tetragonal rutile tin dioxide, nearest-neighbor F_{O}–V_{Sn} pair, charge -2, spin 1/2, about C1 symmetry, nucleus: Sn with 6 O at 1.93 to 2.12 Å, 2.1 Å from the atom with the most spin
functional: r2SCAN on HSE06 geometries
remark: the isotropic part lacks core polarization
a_iso(¹¹⁹Sn): 178 MHz
anisotropic ¹¹⁹Sn hyperfine coupling constant b (A∥ = a + 2b): 6.11 MHz

α-quartz silica, nearest-neighbor Sn_{Si}–F_{i} pair, charge 0, spin 1/2, about C1 symmetry, nucleus: Sn with 4 O at 1.90 to 2.07 Å and 1 F at 2.02 Å, part of the defect, 2.07 Å from the atom with the most spin
functional: PBEsol on HSE06 geometries
remark: HSE06, which gave the structure, may spread the hole too far; the isotropic part lacks core polarization
a_iso(¹¹⁹Sn): 171 MHz
anisotropic ¹¹⁹Sn hyperfine coupling constant b (A∥ = a + 2b): 6.39 MHz